Calculated properties

Within PBEsol, Au_{Zn} (next to 4 Sc, 3 Zn and 4 Zr) in Sc₂Zr₃Zn₂ in R3m, rhombohedral (1 in 8) is found to have a ΔE_sub of -0.76 eV.
Within PBEsol, Mn₆Co₅Pt in Immm, orthorhombic is found to have a DOS near E_F (about ±0.4 eV) of 0.783 states/eV per atom, a spin polarization near E_F of 71.73 % and a highest spin moment of any atom of 2.973 μ_B.